Computed values

According to r2SCAN+SOC, a neutral H interstitial in HfTiAl2 (space group P4/mmm) (32-atom cell, from the pure elements) (remark: doubtful: it includes the strain energy of another functional's geometry) has a formation energy E_f of -0.01 eV. At the SevenNet-l3i5 (machine-learned potential) level, a neutral Al-on-Sn antisite in Pt5AlSn (space group P4/mmm) (28-atom cell, from the pure elements) shows a formation energy E_f of -1.20 eV. According to MACE-MPA-0 (machine-learned potential), a neutral vacancy on the Se sublattice (V_Se) (site 4 of 8) in Ti2TaHfSe8 (space group Cm, No. 8) (36-site supercell, all Δμ = 0 relative to the elemental phases) (remark: doubtful: it includes the strain energy of another functional's geometry) has a formation energy E_f of 1.93 eV. According to BEEF-vdW, a neutral vacancy on the Al sublattice (V_Al) in AlPd4Mg3 (space group I4/mmm, No. 139) (32-site supercell, all Δμ = 0 relative to the elemental phases) (remark: doubtful: it includes the strain energy of another functional's geometry) has a formation energy E_f of 2.11 eV. At the SevenNet-l3i5+D3(BJ) (machine-learned potential) level, a neutral S vacancy (site 1 of 2) in Sb6S2Se4Te3 (space group P1) (30-atom cell, from the pure elements) (remark: doubtful: it relaxed to a cell whose proportions differ from the given one's by over 8%) shows a formation energy E_f of 1.45 eV. According to MACE-MPA-0 (machine-learned potential), neutral antisite Hf on the Ni sublattice (Hf_Ni) in Ni2TaHf3 (space group Fmm2, No. 42) (36-site supercell, all Δμ = 0 relative to the elemental phases) has a formation energy E_f of 2.35 eV. At the GGA-PBEsol level, a neutral vacancy on the Sb sublattice (V_Sb) (site 1 of 2) in Ca8Sb5Te (space group I-4, No. 82) (28-site supercell, all Δμ = 0 relative to the elemental phases) shows a formation energy E_f of 1.58 eV. According to DFT-LDA, a neutral vacancy on the Ga sublattice (V_Ga) (site 3 of 4) in Ga2PAs (space group Pmc2_1, No. 26) (32-site supercell, all Δμ = 0 relative to the elemental phases) (remark: doubtful: it includes the strain energy of another functional's geometry) has a formation energy E_f of 3.50 eV. According to PET-OMAD-S (machine-learned potential), a neutral vacancy on the La sublattice (V_La) in GaIr4La2As3 (space group P-4m2, No. 115) (30-site supercell, all Δμ = 0 relative to the elemental phases) has a formation energy E_f of 4.21 eV. At the OFR2 level, a neutral Sb interstitial in Bi4Sb2SeTe8 (space group P3m1) (45-atom cell, from the pure elements) (remark: doubtful: it includes the strain energy of another functional's geometry) shows a formation energy E_f of 1.98 eV. According to GGA-PBEsol, a neutral N vacancy (site 2 of 2) in Sc5GaN6 (space group C2/m) (36-atom cell, from the pure elements) has a formation energy E_f of 3.06 eV. According to MACE-MPA-0 (machine-learned potential), a neutral O vacancy (site 2 of 6) in SrAl6HfO12 (space group C2) (40-atom cell, from the pure elements) (remark: doubtful: it relaxed to a cell whose proportions differ from the given one's by over 8%) has a formation energy E_f of 6.48 eV. According to HSE06 hybrid DFT, a neutral vacancy on the Mo sublattice (V_Mo) (site 1 of 2) in Al2Mo5W (space group P-4m2, No. 115) (32-site supercell, all Δμ = 0 relative to the elemental phases) (remark: doubtful: it includes the strain energy of another functional's geometry) has a formation energy E_f of 3.88 eV. At the SevenNet-l3i5 (machine-learned potential) level, a neutral vacancy on the Ga sublattice (V_Ga) (next to 4 As) in Ga2B4As3Sb3 (space group P3m1, No. 156) (36-site supercell, all Δμ = 0 relative to the elemental phases) shows a formation energy E_f of 0.95 eV. According to MACE-MPA-0 (machine-learned potential), neutral Xe in an interstitial position (Xe_i) in Sr4SbP2 (space group I-42d, No. 122) (28-site supercell, all Δμ = 0 relative to the elemental phases) (remark: doubtful: the cells may differ in a second way, such as a distortion that only some of them made, so their differences needn't come from the stated change) has a formation energy E_f of -0.34 eV. According to SOGGA, a neutral vacancy on the W sublattice (V_W) (next to 4 Mo and 4 Ta) in Mo3W4Ta (space group Pmmm, No. 47) (32-site supercell, all Δμ = 0 relative to the elemental phases) (remark: doubtful: it includes the strain energy of another functional's geometry) has a formation energy E_f of 3.79 eV.